{"formula": "CoPt3", "sg": "Pm-3m", "xc": "r2SCAN", "K_0 [GPa]": 243}
{"formula": "TlNb₃O₆", "sg": "R-3", "xc": "r²SCAN+rVV10", "K_0 [GPa]": 89}
{"formula": "barium bismuth oxide", "sg": "R3", "expt.": "BaBiO3 (C2/m): bulk modulus = 157 GPa (high-pressure X-ray diffraction)", "xc": "r2SCAN", "K_0 [GPa]": 85}
{"formula": "ThRu₂Ge₂", "sg": "I4/mmm", "xc": "r2SCAN", "K_0 [GPa]": 163}
{"formula": "BiRuS", "sg": "Pc", "xc": "r2SCAN", "K_0 [GPa]": 125}
{"formula": "Y₂ZrN₃", "sg": "I4/mmm", "xc": "r2SCAN", "K_0 [GPa]": 194}
{"formula": "BiZnO₂Cl", "sg": "P4mm", "xc": "r2SCAN", "K_0 [GPa]": 68}
{"formula": "Pd(SeO3)2", "sg": "P21/c", "xc": "r²SCAN+rVV10", "K_0 [GPa]": 43}